Simulation summary

Compound  System  Functional  Remark  Result
a-InGaZnO4 obtained at a quenching rate of 3 K ps⁻¹  In atom (neighbours O at 2.06, 2.08, 2.12, 2.16 and 2.24 Å; nearest metal Ga at 3.13 Å; 4.81 Å from the defect) at an O vacancy holding one H (charge 0; as H on metal; the missing O was bonded to 1 In, 1 Ga and 2 Zn; nearest metals Ga at 2.0 Å, In at 2.1 Å, Zn at 2.1 Å, Ga at 2.9 Å and Zn at 3.3 Å)  HSE06 on r2SCAN geometries  a learned potential made the glass; this form is never the stable one in HSE06  net s spin on the atom (in its PAW sphere) 0.001 electrons; net p spin on the atom (in its PAW sphere) 0.001 electrons; net d spin on the atom (in its PAW sphere) 0.000 electrons
amorphous In-Ga-Zn-O (In:Ga:Zn = 1:2:1)  Ga atom (neighbours O at 1.80, 1.83 and 1.85 Å; H at 1.65 Å; nearest metal Ga at 2.84 Å; 1.65 Å from the defect) at an O vacancy holding one H (charge 0; as H on metal; the missing O was bonded to 2 Ga and 1 Zn; nearest metals Zn at 1.7 Å, Ga at 1.9 Å, Ga at 1.9 Å, Ga at 3.1 Å and Zn at 3.3 Å)  r²SCAN  a learned potential made the glass; it may ionize in a larger cell; this form is never the stable one in HSE06  net s spin on the atom (in its PAW sphere) 0.024 electrons; net p spin on the atom (in its PAW sphere) 0.036 electrons; net d spin on the atom (in its PAW sphere) 0.008 electrons
amorphous Ga-Zn-O with Ga:Zn = 2:1  O atom (neighbours Ga at 1.80 Å (which has 3 O), Zn at 1.98 Å (5 O), Zn at 1.98 Å (5 O); 2.04 Å from the defect) at an O vacancy with one H 3.6 Å away (charge 0; as H on metal; the missing O was bonded to 2 Ga and 1 Zn; the metals nearest to the vacant site are Ga at 1.6 Å, Ga at 1.8 Å, Zn at 2.1 Å, Ga at 3.2 Å and Ga at 3.3 Å)  r²SCAN  a learned potential made the glass; this form is never the stable one in HSE06  net s spin on the atom (in its PAW sphere) 0.003 electrons; net p spin on the atom (in its PAW sphere) 0.070 electrons